Simulation summary

## PtSi2 (Fm-3m)
SCAN results
D(E) averaged from about 0.2 eV below to about 0.2 eV above EF: 0.230 states/eV per atom

## ordered Sn0.25Si0.75 (Pmmn), -2.25% biaxial strain in (010), no Poisson relaxation
GGA-PBEsol results
remark: without LO-TO splitting
highest-frequency Γ mode without LO–TO splitting: 511 cm-1

## Au3PtRu2V2 (Fmmm)
LDA results
calculated energy band gap: 0.00 eV

## Co2InTi (Fm-3m)
r²SCAN results
remark: doubtful; without LO-TO splitting
highest-frequency Γ mode without LO–TO splitting: 232 cm-1

## cubic mercuric telluride (F-43m), ε_biax = -1.2% in the (001) plane
CAM-B3LYP results
calculated energy band gap: 2.13 eV
experiment: unstrained HgTe (zincblende, F-43m): band gap 0.0 eV (298 K, zero-gap, direct)

## AgCuHf2 (P4mm)
GGA-PBEsol results
D(E) averaged from about 0.2 eV below to about 0.2 eV above EF: 0.532 states/eV per atom
average Fermi velocity: 4.910 10⁵ m/s
G_Hill: 59.26 GPa
VRH Young's modulus: 155.2 GPa
C11: 187.9 GPa
C12: 102.5 GPa

## BiNaTe2 (R-3m)
AM05 results
calculated energy band gap: 1.05 eV

## H4IN (Imm2)
HSE06+BSE results
remark: doubtful: the result may have an error that comes from the set-up or the analysis
lowest dipole-allowed exciton energy: 7.299 eV
index of refraction n at a wavelength of 589 nm accounting for electron-hole attraction: 1.645
experiment: H4IN (Fm-3m): refractive index 1.703 (single crystal, at 589 nm, 298 K)

## Ca2HfZrSbP3 (Pm)
LDA results
D(E) averaged from about 0.2 eV below to about 0.2 eV above EF: 0.192 states/eV per atom

## ordered Ba0.75Ca0.25Se (P4/mmm), uniaxial ε_[110] = -4.5%, ε⊥ = 0
GGA-PBEsol results
static k value: 19.0

## AlAu6Pd (I4/mmm), using the MgPdAu6 cell parameters
GGA-PBEsol results
D(E) averaged from about 0.2 eV below to about 0.2 eV above EF: 0.301 states/eV per atom

## Cl6CsInK2 (R3), +2% biaxial strain in (0001), no Poisson relaxation
B3PW91 results
calculated energy band gap: 5.36 eV

## NNbO2Sr (I4cm), uniaxial strain ε = +0.5% along [110]
GGA-PBEsol results
cell volume per atom: 13.1 Å³ per atom

## Be2Zn3CdSe2Te4 (C2), +2% uniaxial strain along [100]
HSE06 results
cell volume per atom: 25.8 Å³ per atom

## Cs2F4V (I4/mmm)
PET-OMat-S (machine-learned potential) results
cell volume per atom: 20.2 Å³ per atom

## paramontroseite vanadium dioxide (Pnma), ε_biax = -1.2% in the (010) plane
r²SCAN results
net spin moment: 0.33 μB/atom